First-principles data

## orthorhombic W<sub>3</sub>Mo<sub>5</sub> (Pmmm, orthorhombic), neutral molybdenum vacancy defect (site 1 of 4), 32-atom cell, W-rich
DFT (PBE) results
remark: doubtful
defect formation energy: 2.94 eV

## rhombohedral CdSnO<sub>3</sub> (R32, rhombohedral), neutral tin vacancy defect, 30-atom cell, from the pure elements
DFT (PBEsol) results
defect formation energy: 10.46 eV

## chalcopyrite ZnSiAs<sub>2</sub>, neutral interstitial lithium atom, 32-atom cell, from the pure elements
DFT (PBEsol) results
defect formation energy: 0.41 eV

## rutile HfO2 (P42/mnm), neutral O interstitial, 24-atom cell, O-rich
MACE-MPA-0 (machine-learned potential) results
defect formation energy: 1.63 eV

## C15 ZrV2 (Fd-3m), neutral V-on-Zr antisite, 24-atom cell, V-rich
r2SCAN meta-GGA results
defect formation energy: 0.57 eV

## SrZn2Sb2 (P-3m1), neutral Sr vacancy, 30-atom cell, from the pure elements
PBE+D3 results
remark: doubtful: it includes the strain energy of another functional's geometry
defect formation energy: 3.25 eV

## MnFe (Pm-3m), neutral Fe-on-Mn antisite, 32-atom cell, Fe-rich
PET-OMat-S (machine-learned potential) results
defect formation energy: 0.06 eV

## rhombohedral ScCu<sub>3</sub>Se<sub>3</sub> (R-3, rhombohedral), neutral native selenium interstitial, 28-atom cell, from the pure elements
DFT (PBEsol) results
defect formation energy: 1.86 eV

## tetragonal Zn<sub>2</sub>SSe (P-4m2, tetragonal), neutral zinc vacancy defect, under -0.8% of biaxial strain in the (001) plane, 32-atom cell, from the pure elements
DFT (PBEsol) results
defect formation energy: 3.42 eV

## In4Ga3P6As (Cm), neutral P-on-In antisite (site 3 of 4), 28-atom cell, from the pure elements
DFT-LDA results
remark: doubtful: it includes the strain energy of another functional's geometry
defect formation energy: 2.18 eV

## wurtzite LiBr, neutral native bromine interstitial, 36-atom cell, Li-rich
optB88-vdW results
remark: doubtful: it includes the strain energy of another functional's geometry
defect formation energy: 4.87 eV

## orthorhombic SnGeO<sub>4</sub> (Pmn2<sub>1</sub>, orthorhombic), neutral tin vacancy defect, 24-atom cell, from the pure elements
DFT (PBEsol) results
defect formation energy: 11.63 eV

## rhombohedral ZrTiN<sub>2</sub> (R-3m, rhombohedral), neutral titanium vacancy defect, 32-atom cell, from the pure elements
DFT (PBE) results
remark: doubtful: it includes the strain energy of another functional's geometry
defect formation energy: 3.50 eV

## hexagonal SrMg<sub>4</sub>Ti (P-6m2, hexagonal), neutral titanium antisite on the magnesium site (next to 6 Mg), 36-atom cell, from the pure elements
DFT-LDA results
defect formation energy: 1.65 eV

## Hf2TaC3 (P-3m1), neutral Hf vacancy, 24-atom cell, from the pure elements
AM05 results
remark: doubtful: it includes the strain energy of another functional's geometry
defect formation energy: 8.28 eV

## orthorhombic MgZn<sub>7</sub>O<sub>8</sub> (Amm2, orthorhombic), neutral magnesium antisite on the zinc site (site 3 of 4), 32-atom cell, from the pure elements
MACE-MPA-0 (machine-learned potential) results
defect formation energy: -2.38 eV

## tetragonal TiHfCN (P4/mmm, tetragonal), neutral nitrogen vacancy defect, under +0.5% of biaxial strain in the (001) plane (on the ordered crystal's own axes), 32-atom cell, from the pure elements
PET-OMAD-S (machine-learned potential) results
defect formation energy: 4.05 eV

## hexagonal TaC (P6<sub>3</sub>mc, hexagonal), neutral carbon vacancy defect (site 2 of 2), 32-atom cell, Ta-rich
PET-OMAD-S (machine-learned potential) results
defect formation energy: 1.09 eV

## monoclinic Si<sub>7</sub>Ge<sub>6</sub>Sn (Cm, monoclinic), neutral interstitial hydrogen atom, 42-atom cell, from the pure elements
r2SCAN meta-GGA results
remark: doubtful: it includes the strain energy of another functional's geometry
defect formation energy: 1.61 eV

## monoclinic Ge<sub>3</sub>Si<sub>3</sub>N<sub>8</sub> (Pm, monoclinic), neutral silicon vacancy defect (site 3 of 3), 28-atom cell, from the pure elements
PET-OMat-S (machine-learned potential) results
defect formation energy: 10.93 eV

## orthorhombic Ti<sub>2</sub>WSi<sub>6</sub> (C222, orthorhombic), neutral tungsten vacancy defect, 36-atom cell, from the pure elements
r²SCAN+rVV10 results
remark: doubtful: it includes the strain energy of another functional's geometry
defect formation energy: 3.74 eV

## B2 CoAl (Pm-3m), neutral O interstitial, 32-atom cell, Co-rich
DFT (PBE) results
remark: doubtful
defect formation energy: 0.18 eV

## hexagonal TaNbS<sub>2</sub>Te<sub>2</sub> (P-6m2, hexagonal), neutral tellurium vacancy defect, 24-atom cell, from the pure elements
DFT-LDA results
defect formation energy: 1.55 eV

## ScAgGe (P31m), neutral Ag-on-Ge antisite (next to 3 Ag and 6 Sc), 27-atom cell, from the pure elements
DFT (PBEsol) results
defect formation energy: 2.14 eV